First-principles data

Calculations on an ordered monolayer of the alcohol C8H18O (R-OH → RO* + ½ H2, R = octyl) on unmodified TiN (100) surface (packing density 3.74 molecules/nm², 1 per supercell) with optB88-vdW on rev-vdW-DF2 geometries (remark: not checked against measurements; noisy by about 0.05 eV) yield a bare-substrate work function of 3.20 eV.
Calculations on an ordered monolayer of the amine C18H39N (R-NH2 → RNH2*, R = octadecyl) on bare (110)-oriented copper surface (packing density 4.46 molecules/nm², 2 per supercell) with r2SCAN+rVV10 on rev-vdW-DF2 geometries (remark: not checked against measurements) yield a bare-substrate work function of 4.55 eV.